First-principles data

crystal, space group, functional, remark, hole mass (harmonic mean over directions) [m_e]
Li6SnSi2F18, P3, optB88-vdW, doubtful, 6.031
Tl2HgSnS4, C2, DFT-r2SCAN, -, 0.608